Simulation summary

We ran r²SCAN+rVV10 shifted to the HSE06 gap on monoclinic Au$_3$F$_8$ in P2$_1$/c, monoclinic and found that its optical absorption edge at 1 μm⁻¹ (direct transitions only) is 3.01 eV, its calculated absorption onset relative to the band gap is 0.31 eV, its optical absorption edge at 10 μm⁻¹ (direct transitions only) is 3.59 eV, its direct-transition absorption coefficient α(589 nm) is 0.00 per μm and its ideal solar cell efficiency η (thickness L = 0.5 μm, direct absorption) is 3.4 %.
We ran r²SCAN shifted to the HSE06 gap on triclinic CaGeO$_5$Zr in P-1, triclinic and found that its optical absorption edge at 1 μm⁻¹ (direct transitions only) is 5.89 eV, its calculated absorption onset relative to the band gap is 0.22 eV, its optical absorption edge at 10 μm⁻¹ (direct transitions only) is 6.54 eV, its direct-transition absorption coefficient α(589 nm) is 0.00 per μm and its ideal solar cell efficiency η (thickness L = 0.5 μm, direct absorption) is 0.0 %.
We ran r²SCAN shifted to the HSE06 gap on K3TlBe2F8 in P-3m1 and found that its optical absorption edge at 1 μm⁻¹ (direct transitions only) is 5.81 eV, its calculated absorption onset relative to the band gap is 0.02 eV, its optical absorption edge at 10 μm⁻¹ (direct transitions only) is 5.84 eV, its direct-transition absorption coefficient α(589 nm) is 0.00 per μm and its ideal solar cell efficiency η (thickness L = 0.5 μm, direct absorption) is 0.0 %.
We ran r²SCAN shifted to the HSE06 gap on trigonal F$_6$PdZn$_2$ in P-31m, trigonal and found that its optical absorption edge at 1 μm⁻¹ (direct transitions only) is 4.23 eV, its calculated absorption onset relative to the band gap is 0.09 eV, its optical absorption edge at 10 μm⁻¹ (direct transitions only) is 4.29 eV, its direct-transition absorption coefficient α(589 nm) is 0.00 per μm and its ideal solar cell efficiency η (thickness L = 0.5 μm, direct absorption) is 0.0 %.
When orthorhombic LiO$_9$P$_3$Zn in P2$_1$2$_1$2$_1$, orthorhombic is calculated with r²SCAN shifted to the HSE06 gap, the optical absorption edge at 1 μm⁻¹ (direct transitions only) is 8.13 eV, the calculated absorption onset relative to the band gap is 0.76 eV, the optical absorption edge at 10 μm⁻¹ (direct transitions only) is 9.02 eV, the direct-transition absorption coefficient α(589 nm) is 0.00 per μm and the ideal solar cell efficiency η (thickness L = 0.5 μm, direct absorption) is 0.0 %.
We ran r²SCAN+rVV10 shifted to the HSE06 gap on triclinic C$_{18}$H$_{20}$N$_2$NiO$_4$ in P-1, triclinic and found that its optical absorption edge at 1 μm⁻¹ (direct transitions only) is 3.62 eV, its calculated absorption onset relative to the band gap is 0.37 eV, its optical absorption edge at 10 μm⁻¹ (direct transitions only) is 3.73 eV, its direct-transition absorption coefficient α(589 nm) is 0.00 per μm and its ideal solar cell efficiency η (thickness L = 0.5 μm, direct absorption) is 0.9 %.
We ran r²SCAN+rVV10 shifted to the HSE06 gap on trigonal Br$_6$Mg$_2$Sr in P-31m, trigonal and found that its optical absorption edge at 1 μm⁻¹ (direct transitions only) is 5.57 eV, its calculated absorption onset relative to the band gap is 0.09 eV, its optical absorption edge at 10 μm⁻¹ (direct transitions only) is 6.24 eV, its direct-transition absorption coefficient α(589 nm) is 0.00 per μm and its ideal solar cell efficiency η (thickness L = 0.5 μm, direct absorption) is 0.0 %.
We ran r²SCAN shifted to the HSE06 gap on CaScF5 in Immm and found that its optical absorption edge at 1 μm⁻¹ (direct transitions only) is 9.50 eV, its calculated absorption onset relative to the band gap is 0.44 eV, its optical absorption edge at 10 μm⁻¹ (direct transitions only) is 9.57 eV, its direct-transition absorption coefficient α(589 nm) is 0.00 per μm and its ideal solar cell efficiency η (thickness L = 0.5 μm, direct absorption) is 0.0 %.
We ran r²SCAN+rVV10 shifted to the HSE06 gap on monoclinic BaBr$_3$Cu in P2$_1$/c, monoclinic and found that its optical absorption edge at 1 μm⁻¹ (direct transitions only) is 4.41 eV, its calculated absorption onset relative to the band gap is 0.28 eV, its optical absorption edge at 10 μm⁻¹ (direct transitions only) is 5.03 eV, its direct-transition absorption coefficient α(589 nm) is 0.00 per μm and its ideal solar cell efficiency η (thickness L = 0.5 μm, direct absorption) is 0.0 %.
We ran r²SCAN shifted to the HSE06 gap on tetragonal La$_2$O$_5$S$_2$Zr$_2$ in I4/mmm, tetragonal and found that its optical absorption edge at 1 μm⁻¹ (direct transitions only) is 3.98 eV, its calculated absorption onset relative to the band gap is 0.71 eV, its optical absorption edge at 10 μm⁻¹ (direct transitions only) is 4.80 eV, its direct-transition absorption coefficient α(589 nm) is 0.00 per μm and its ideal solar cell efficiency η (thickness L = 0.5 μm, direct absorption) is 0.3 %.
We ran r²SCAN+rVV10 shifted to the HSE06 gap on triclinic C$_{10}$H$_{12}$CdN$_{10}$O$_{12}$ in P-1, triclinic and found that its optical absorption edge at 1 μm⁻¹ (direct transitions only) is 4.68 eV, its calculated absorption onset relative to the band gap is 0.10 eV, its optical absorption edge at 10 μm⁻¹ (direct transitions only) is 4.93 eV, its direct-transition absorption coefficient α(589 nm) is 0.00 per μm and its ideal solar cell efficiency η (thickness L = 0.5 μm, direct absorption) is 0.0 %.
We ran r²SCAN shifted to the HSE06 gap on α-cesium fluorosulfite and found that its optical absorption edge at 1 μm⁻¹ (direct transitions only) is 6.20 eV, its calculated absorption onset relative to the band gap is 0.02 eV, its optical absorption edge at 10 μm⁻¹ (direct transitions only) is 6.31 eV, its direct-transition absorption coefficient α(589 nm) is 0.00 per μm and its ideal solar cell efficiency η (thickness L = 0.5 μm, direct absorption) is 0.0 %.
We ran r²SCAN shifted to the HSE06 gap on tetragonal O$_{10}$Pb$_2$Ta$_3$Tl in P4/mmm, tetragonal and found that its optical absorption edge at 1 μm⁻¹ (direct transitions only) is 4.69 eV, its calculated absorption onset relative to the band gap is 1.61 eV, its optical absorption edge at 10 μm⁻¹ (direct transitions only) is 4.99 eV, its direct-transition absorption coefficient α(589 nm) is 0.00 per μm and its ideal solar cell efficiency η (thickness L = 0.5 μm, direct absorption) is 0.0 %.
When triclinic C$_{12}$H$_8$F$_2$N$_2$O$_2$ in P-1, triclinic is calculated with r²SCAN+rVV10 shifted to the HSE06 gap, the optical absorption edge at 1 μm⁻¹ (direct transitions only) is 3.02 eV, the calculated absorption onset relative to the band gap is 0.02 eV, the optical absorption edge at 10 μm⁻¹ (direct transitions only) is 3.43 eV, the direct-transition absorption coefficient α(589 nm) is 0.00 per μm and the ideal solar cell efficiency η (thickness L = 0.5 μm, direct absorption) is 4.2 %.
When (H3O)PF6 in P-1 is calculated with r²SCAN+rVV10 shifted to the HSE06 gap, the optical absorption edge at 1 μm⁻¹ (direct transitions only) is 10.55 eV, the calculated absorption onset relative to the band gap is 0.74 eV, the optical absorption edge at 10 μm⁻¹ (direct transitions only) is 11.07 eV, the direct-transition absorption coefficient α(589 nm) is 0.00 per μm and the ideal solar cell efficiency η (thickness L = 0.5 μm, direct absorption) is 0.0 %.
We ran r²SCAN shifted to the HSE06 gap on orthorhombic NbO$_8$RbV$_2$ in Pnma, orthorhombic and found that its optical absorption edge at 1 μm⁻¹ (direct transitions only) is 4.14 eV, its calculated absorption onset relative to the band gap is 0.14 eV, its optical absorption edge at 10 μm⁻¹ (direct transitions only) is 4.24 eV, its direct-transition absorption coefficient α(589 nm) is 0.00 per μm and its ideal solar cell efficiency η (thickness L = 0.5 μm, direct absorption) is 0.0 %.